Computed values

* Ti3Pd2Zn3 (Immm): r2SCAN palladium electric field gradient (Vzz) 1.56 ×10²¹ V/m², EFG asymmetry parameter η at the Pd site 0.64, unsigned quadrupole coupling constant (QCC) of Pd 24.8 MHz, position of the highest-frequency peak in the palladium NQR spectrum 6.97 MHz
* CsNaPaCl₆ (P3̄1c): r²SCAN+rVV10 cesium electric field gradient (Vzz) -3.42 ×10²¹ V/m², EFG asymmetry parameter η at the Cs site 0.00, unsigned quadrupole coupling constant (QCC) of Cs 0.284 MHz, position of the highest-frequency peak in the cesium NQR spectrum 0.061 MHz, sodium electric field gradient (Vzz) 0.055 ×10²¹ V/m², EFG asymmetry parameter η at the Na site 0.00
* Ta₂Cr₃Ga (R3̄m): r2SCAN tantalum electric field gradient (Vzz) -4.77 ×10²¹ V/m², EFG asymmetry parameter η at the Ta site 0.00, unsigned quadrupole coupling constant (QCC) of Ta 365 MHz, position of the highest-frequency peak in the tantalum NQR spectrum 78.3 MHz, chromium electric field gradient (Vzz) 4.01 ×10²¹ V/m², EFG asymmetry parameter η at the Cr site 0.29
* Ca₂MgAsP (Cmc2₁): r2SCAN magnesium electric field gradient (Vzz) 0.89 ×10²¹ V/m², EFG asymmetry parameter η at the Mg site 0.54, unsigned quadrupole coupling constant (QCC) of Mg 4.30 MHz, position of the highest-frequency peak in the magnesium NQR spectrum 1.23 MHz, arsenic electric field gradient (Vzz) 4.56 ×10²¹ V/m², EFG asymmetry parameter η at the As site 0.61
* Zr₆Ir₅Cu (Immm): r2SCAN copper electric field gradient (Vzz) 0.69 ×10²¹ V/m², EFG asymmetry parameter η at the Cu site 0.06, unsigned quadrupole coupling constant (QCC) of Cu 3.66 MHz, position of the highest-frequency peak in the copper NQR spectrum 1.83 MHz
* BaCa₂Ti₂H₁₄ (I4/mmm): r2SCAN barium electric field gradient (Vzz) 3.68 ×10²¹ V/m², EFG asymmetry parameter η at the Ba site 0.00, unsigned quadrupole coupling constant (QCC) of Ba 21.0 MHz, position of the highest-frequency peak in the barium NQR spectrum 10.5 MHz, calcium electric field gradient (Vzz) -0.27 ×10²¹ V/m², EFG asymmetry parameter η at the Ca site 0.00
* CsTlBe₂F₈ (C2/m): r2SCAN cesium electric field gradient (Vzz) -6.30 ×10²¹ V/m², EFG asymmetry parameter η at the Cs site 0.70, unsigned quadrupole coupling constant (QCC) of Cs 0.523 MHz, position of the highest-frequency peak in the cesium NQR spectrum 0.106 MHz, thallium electric field gradient (Vzz) -5.05 ×10²¹ V/m², EFG asymmetry parameter η at the Tl site 0.44
* BaLaAgSe₃ (Pnma): r²SCAN+rVV10 silver electric field gradient (Vzz) 3.91 ×10²¹ V/m², EFG asymmetry parameter η at the Ag site 0.32, barium electric field gradient (Vzz) -2.82 ×10²¹ V/m², EFG asymmetry parameter η at the Ba site 0.65, unsigned quadrupole coupling constant (QCC) of Ba 16.1 MHz, position of the highest-frequency peak in the barium NQR spectrum 8.59 MHz
* magnesium tungstate (C2/c): r2SCAN magnesium electric field gradient (Vzz) 4.13 ×10²¹ V/m², EFG asymmetry parameter η at the Mg site 0.62, unsigned quadrupole coupling constant (QCC) of Mg 19.8 MHz, position of the highest-frequency peak in the magnesium NQR spectrum 5.59 MHz, tungsten electric field gradient (Vzz) 25.4 ×10²¹ V/m², EFG asymmetry parameter η at the W site 0.62
* Sc₂NiPdGa₄ (Amm2): r2SCAN nickel electric field gradient (Vzz) 2.57 ×10²¹ V/m², EFG asymmetry parameter η at the Ni site 0.58, unsigned quadrupole coupling constant (QCC) of Ni 10.1 MHz, position of the highest-frequency peak in the nickel NQR spectrum 5.30 MHz, palladium electric field gradient (Vzz) 4.13 ×10²¹ V/m², EFG asymmetry parameter η at the Pd site 0.25
* Fe₃TiSb₂(PO₄)₆ (P1): r²SCAN+U titanium electric field gradient (Vzz) 0.58 ×10²¹ V/m², EFG asymmetry parameter η at the Ti site 0.53, unsigned quadrupole coupling constant (QCC) of Ti 3.49 MHz, position of the highest-frequency peak in the titanium NQR spectrum 0.725 MHz
* K2EuGeSe5 (P21/c): r²SCAN+rVV10 europium electric field gradient (Vzz) -7.41 ×10²¹ V/m², EFG asymmetry parameter η at the Eu site 0.53, unsigned quadrupole coupling constant (QCC) of Eu 162 MHz, position of the highest-frequency peak in the europium NQR spectrum 46.3 MHz, germanium electric field gradient (Vzz) 3.09 ×10²¹ V/m², EFG asymmetry parameter η at the Ge site 0.75